Simulation summary

| crystal | symmetry | method | result |
|---|---|---|---|
| Ag2Zn2AlGaTe6 | P1 | PBEsol | shear modulus (Hill average) 19.27 GPa; Young's modulus (Hill average) 51.14 GPa; highest zone-centre vibration of the computed cell 320.7 cm⁻¹; energy of mixing from AgZnGaTe3 and AgZnAlTe3 in the Cm structure 0.222 meV/atom; Poisson's ratio (Hill average) 0.327; longitudinal speed of sound in a polycrystal 3.619 km/s |
| Pb<sub>2</sub>Hg<sub>2</sub>S<sub>3</sub>Se | R-3m, no. 166 | PET-OMAD-S (machine-learned potential) | shear modulus (Hill average) 10.16 GPa; Young's modulus (Hill average) 28.94 GPa; elastic constant C11 78.48 GPa; elastic constant C12 59.62 GPa; elastic constant C13 52.26 GPa; elastic constant C33 85.68 GPa |
| LaNaOS | P4/nmm, no. 129 | SevenNet-l3i5 (machine-learned potential) | shear modulus (Hill average) 29.62 GPa; Young's modulus (Hill average) 76.84 GPa; elastic constant C11 122.2 GPa; elastic constant C12 39.29 GPa; elastic constant C13 36.76 GPa; elastic constant C33 100.7 GPa |
| HfZrCO | R3m, no. 160 | SevenNet-0 (machine-learned potential) | shear modulus (Hill average) 36.39 GPa; Young's modulus (Hill average) 102.7 GPa; elastic constant C11 334.1 GPa; elastic constant C12 126.2 GPa; elastic constant C13 113.9 GPa; elastic constant C33 349.8 GPa |
| La<sub>3</sub>NOSe<sub>2</sub> | C2/m, no. 12 | SevenNet-0 (machine-learned potential) | shear modulus (Hill average) 22.45 GPa; Young's modulus (Hill average) 56.78 GPa; highest zone-centre vibration of the computed cell 463.8 cm⁻¹; Poisson's ratio (Hill average) 0.265; longitudinal speed of sound in a polycrystal 3.434 km/s; transverse speed of sound in a polycrystal 1.943 km/s |
| HfPt<sub>2</sub>O<sub>6</sub> | P-31m, no. 162 | PBEsol | shear modulus (Hill average) 94.37 GPa; Young's modulus (Hill average) 248.3 GPa; elastic constant C11 398.2 GPa; elastic constant C12 201.9 GPa; elastic constant C13 186.1 GPa |
| Cs<sub>2</sub>RbSbF<sub>6</sub> | R3, no. 146 | PBEsol | shear modulus (Hill average) 7.38 GPa; Young's modulus (Hill average) 19.92 GPa; elastic constant C11 38.78 GPa; elastic constant C12 24.41 GPa; elastic constant C13 14.05 GPa; elastic constant C33 25.58 GPa |
| ZnGa<sub>2</sub>S<sub>2</sub>Te<sub>2</sub> | C2, no. 5 | PET-OMAD-S+D3(BJ) (machine-learned potential) | shear modulus (Hill average) 25.11 GPa; Young's modulus (Hill average) 63.55 GPa; Poisson's ratio (Hill average) 0.265; longitudinal speed of sound in a polycrystal 3.896 km/s; transverse speed of sound in a polycrystal 2.202 km/s; elastic Debye temperature 252.8 K |
| NaCaCdBi | F-43m, no. 216 | PBEsol | shear modulus (Hill average) 20.61 GPa; Young's modulus (Hill average) 50.87 GPa; elastic constant C11 56.87 GPa; elastic constant C12 19.37 GPa; elastic constant C44 21.96 GPa; Poisson's ratio (Hill average) 0.234 |
| ScTiAl<sub>4</sub> | F-43m, no. 216 | PET-OMat-S (machine-learned potential) | shear modulus (Hill average) 80.65 GPa; Young's modulus (Hill average) 190.2 GPa; elastic constant C11 210.4 GPa; elastic constant C12 43.05 GPa; elastic constant C44 78.70 GPa; Poisson's ratio (Hill average) 0.179 |
| ZrWSn<sub>2</sub>Se<sub>6</sub>S<sub>2</sub> | C2/m, no. 12 | PET-MAD-S 1.6 (machine-learned potential) | shear modulus (Hill average) 21.38 GPa; Young's modulus (Hill average) 53.06 GPa; highest zone-centre vibration of the computed cell 326.7 cm⁻¹; Poisson's ratio (Hill average) 0.241; longitudinal speed of sound in a polycrystal 3.332 km/s; transverse speed of sound in a polycrystal 1.947 km/s |
| Cs<sub>2</sub>GeCl<sub>5</sub>Br | I4mm, no. 107 | vdW-DF2 | shear modulus (Hill average) 6.81 GPa; Young's modulus (Hill average) 17.68 GPa; elastic constant C11 24.78 GPa; elastic constant C12 7.53 GPa; elastic constant C13 11.89 GPa |
| CaB<sub>2</sub>C<sub>2</sub> | I4/mcm, no. 140 | PBEsol | shear modulus (Hill average) 100.1 GPa; Young's modulus (Hill average) 242.8 GPa; elastic constant C11 442.1 GPa; elastic constant C12 229.1 GPa; elastic constant C13 19.69 GPa |
| Mo<sub>5</sub>PtAl<sub>2</sub> | P-4m2, no. 115 | EAM (force field) | shear modulus (Hill average) 88.54 GPa; Young's modulus (Hill average) 232.2 GPa; elastic constant C11 347.8 GPa; elastic constant C12 123.7 GPa; elastic constant C13 132.6 GPa; elastic constant C33 373.4 GPa |
| Ga<sub>6</sub>N<sub>4</sub>PAs | P3m1, no. 156 | PET-OMAD-S (machine-learned potential) | shear modulus (Hill average) 59.47 GPa; Young's modulus (Hill average) 153.2 GPa; elastic constant C11 187.0 GPa; elastic constant C12 83.59 GPa; elastic constant C13 75.33 GPa; elastic constant C33 250.4 GPa |
| InAl3P3Sb | Pmm2 | PET-MAD-S 1.6 (machine-learned potential) | shear modulus (Hill average) 35.56 GPa; Young's modulus (Hill average) 90.69 GPa; Poisson's ratio (Hill average) 0.275; Vickers hardness (empirical estimate) 5.370 GPa; longitudinal speed of sound in a polycrystal 5.662 km/s; transverse speed of sound in a polycrystal 3.154 km/s |
| K2NbAsO6 | Fm-3m | PBEsol | shear modulus (Hill average) 135.7 GPa; Young's modulus (Hill average) 328.3 GPa; elastic constant C11 391.9 GPa; elastic constant C12 87.02 GPa; elastic constant C44 125.5 GPa |
| Co<sub>5</sub>Al<sub>4</sub>Sn | P4/mmm, no. 123 | MACE-MPA-0 (machine-learned potential) | shear modulus (Hill average) 90.13 GPa; Young's modulus (Hill average) 231.8 GPa; elastic constant C11 277.0 GPa; elastic constant C12 133.9 GPa; elastic constant C13 137.6 GPa; elastic constant C33 254.1 GPa |
| VTaGe<sub>4</sub> | C2/m, no. 12 | PET-OMAD-S (machine-learned potential) | shear modulus (Hill average) 97.94 GPa; Young's modulus (Hill average) 239.7 GPa; Poisson's ratio (Hill average) 0.224; longitudinal speed of sound in a polycrystal 5.370 km/s; transverse speed of sound in a polycrystal 3.203 km/s; elastic Debye temperature 426.6 K |
| Ca2MgS3 | P-3m1 | SevenNet-0 (machine-learned potential) | shear modulus (Hill average) 27.38 GPa; Young's modulus (Hill average) 71.89 GPa; elastic constant C11 97.89 GPa; elastic constant C12 49.38 GPa; elastic constant C13 44.12 GPa; elastic constant C33 105.2 GPa |
| Pb<sub>5</sub>SnSe<sub>3</sub>Te<sub>3</sub> | P3m1, no. 156 | GFN1-xTB (tight binding) | shear modulus (Hill average) 48.70 GPa; Young's modulus (Hill average) 125.3 GPa; elastic constant C11 165.8 GPa; elastic constant C12 41.71 GPa; elastic constant C13 86.75 GPa; elastic constant C33 118.2 GPa |
| BaPb<sub>2</sub>Br<sub>5</sub>Cl | Cm, no. 8 | PBEsol | shear modulus (Hill average) 6.91 GPa; Young's modulus (Hill average) 18.59 GPa; Poisson's ratio (Hill average) 0.345; longitudinal speed of sound in a polycrystal 2.369 km/s; transverse speed of sound in a polycrystal 1.152 km/s |
| Ca<sub>4</sub>Mg<sub>4</sub>SnGe<sub>3</sub> | I4mm, no. 107 | MACE-MPA-0 (machine-learned potential) | shear modulus (Hill average) 29.35 GPa; Young's modulus (Hill average) 71.93 GPa; highest zone-centre vibration of the computed cell 279.1 cm⁻¹; energy of mixing from CaMgSn and CaMgGe in the P4/nmm structure 10.62 meV/atom; Poisson's ratio (Hill average) 0.225; longitudinal speed of sound in a polycrystal 4.986 km/s |
| Ag2H6N2IBr | Pm | PET-MAD-S 1.6 (machine-learned potential) | shear modulus (Hill average) 4.72 GPa; Young's modulus (Hill average) 12.27 GPa; highest zone-centre vibration of the computed cell 3411 cm⁻¹; energy of mixing from AgH3NBr and AgH3NI in the P21/m structure 3.239 meV/atom; Poisson's ratio (Hill average) 0.298; longitudinal speed of sound in a polycrystal 2.005 km/s |